DFT results

HISS run on regular As-As bond with added H and F near the interface of Al2O3 on As-terminated In0.5Ga0.5As(001), 1.2 Å into the In₀.₅Ga₀.₅As from its upper (001) interface with Al₂O₃, arsenic-terminated (interface 1) (remark: one site in one model; shallow levels aren't counted; includes a wider rearrangement of the stack) finished: stable charge state across the In₀.₅Ga₀.₅As band gap = 0.00 e
HSE06 run on As-vacancy defect near the interface of pseudomorphically strained In₀.₅Ga₀.₅As on InP(001), 0.8 Å deep in In₀.₅Ga₀.₅As from interface 1, site coordinated by 1 Ga and 3 In (remark: one site in one model; shallow levels aren't counted) finished: stable charge state across the In₀.₅Ga₀.₅As band gap = 1 e